First-principles data

DFT (PBEsol) predicts that B substituting for C in Ge7C (P-3m1) (16.7% B) has a density of states within about 0.4 eV of the Fermi level of 0.116 states/eV per atom.
revTPSS gives W3TaCN3 (#99) a density of states within about 0.4 eV of the Fermi level of 0.387 states/eV per atom.
r2SCAN meta-GGA gives ZrHf7CN7 (#1) a density of states within about 0.4 eV of the Fermi level of 0.220 states/eV per atom.
DFT (PBE) predicts that W_Hf[0] in WHfN2 (#187) (periodic cell with 36 atoms) has a density of states within about 0.4 eV of the Fermi level of 0.253 states/eV per atom.
DFT (PBE) gives Si_C in beta-Mn-type Al2Mo3C (1 in every 4 substituted) a density of states within about 0.4 eV of the Fermi level of 0.630 states/eV per atom.
DFT (PBEsol) gives orthorhombic IrSi a density of states within about 0.4 eV of the Fermi level of 0.374 states/eV per atom.
DFT (PBE) gives a neutral Si-on-W antisite in WNbSi4 (C2/m) (36-atom cell) a density of states within about 0.4 eV of the Fermi level of 0.249 states/eV per atom.
DFT (PBEsol) gives Cr substituting for Re in Re2B (I4/mcm) (1 in 16) a density of states within about 0.4 eV of the Fermi level of 0.480 states/eV per atom.